Computed values

amorphous phase of In-Ga-Zn-O with 1:1:4 cation stoichiometry, In atom (bonded to 5 O; 3.45 Å from the defect) at interstitial H (charge +1; as a hydroxyl; nearest metals Zn at 2.4 Å, Zn at 2.4 Å, Zn at 2.5 Å, Zn at 2.7 Å and Zn at 2.8 Å); r²SCAN (remark: not checked against measurements; a learned potential made the glass; without the cell's charged background, about 0.2 eV higher per unit of positive charge; with the core hole its sign may differ); In 1s binding energy shift in the initial-state approximation, relative to the In mean in the pristine film -0.47 eV; initial-state In 1s core-level binding energy shift relative to the same atom in the defect-free structure -0.11 eV
L12 Ir3Ta (Pm-3m), r2SCAN structure; r2SCAN with spin–orbit coupling; specific Sharvin conductance, (001) plane 0.535 ×10¹⁵ S/m²; specific Sharvin conductance, (110) plane 0.507 ×10¹⁵ S/m²; specific Sharvin conductance, (111) plane 0.517 ×10¹⁵ S/m²
the reaction Mo(NH)(CO)2* → MoN(CO)2* + H* on Mo/N-terminated β-Mo2N(001); harmonic transition-state theory on RPBE//rev-vdW-DF2; log10 k_fwd (s⁻¹) at 200 °C 4.1; log10 k_fwd (s⁻¹) at 300 °C 5.7; log10 k_fwd (s⁻¹) at 400 °C 6.8; lg(k_rev/s⁻¹) at 300 °C, site-normalised, unit coverages 5.1
CH4 on 4H-polytype SiC(0001) whose top Si atoms each carry one H, coverage 1.02 per nm², intact; ωB97M-V//r2SCAN+rVV10 (remark: not checked against measurements); energy of adsorption, negative when adsorption is favorable -0.11 eV
orthorhombic IrTaSi (Pnma), r2SCAN structure, axes b < a < c; r2SCAN with spin–orbit coupling + Boltzmann transport with a constant mean free path (remark: the same calculation in r2SCAN missed its lab check); 295 K Hall concentration (unsigned, from the mean Hall coefficient) 1.45 ×10²² cm⁻³; 295 K Hall mobility per nm of MFP 0.813 cm2/V·s
the reaction BHCl* → BCl* + H* on Cu(111); r2SCAN+rVV10//rev-vdW-DF2 (remark: the same calculation in rev-vdW-DF2 missed its lab check); activation energy (E_a) relative to the adsorbed reactant state 0.34 eV
the gas-phase dissociative ionization e⁻ + C2F3I → CFICF + F⁺ + 2 e⁻, parent molecule: trifluoroiodoethylene; ωB97M-V//ωB97X-D3(BJ); thermochemical threshold at 0 K 22.88 eV
amorphous form of Ga2O3, Ga atom (neighbours O at 1.81, 1.85, 1.87 and 1.96 Å; nearest metal Ga at 2.80 Å; 4.53 Å from the defect) at an O vacancy (charge +1; the missing O was bonded to 3 Ga; nearest metals Ga at 1.7 Å, Ga at 2.3 Å, Ga at 3.1 Å, Ga at 3.3 Å and Ga at 3.6 Å); HSE06 on r2SCAN geometries (remark: not checked against measurements; a learned potential made the glass; this method's Ga and In couplings were 30 to 70% too small in two measured radicals; the isotropic part lacks core polarization; this form is never the stable one in HSE06); isotropic average Tr(A)/3 of the ⁶⁹Ga hyperfine tensor 31.2 MHz; gallium-69 principal hyperfine value of least magnitude 28.0 MHz; ⁶⁹Ga hyperfine principal value (intermediate in magnitude) 28.2 MHz; principal ⁶⁹Ga hyperfine coupling constant of largest magnitude 37.5 MHz